Sb6Se6TeS2 (Cm) by rev-vdW-DF2 → formation energy referenced to the R3m phases of Sb₂Se₂Te and Sb₂Se₂S 3.590 meV atom⁻¹
Sb6Se6Te2S (Cm) by rev-vdW-DF2 → formation energy referenced to the R3m phases of Sb₂Se₂Te and Sb₂Se₂S 2.244 meV atom⁻¹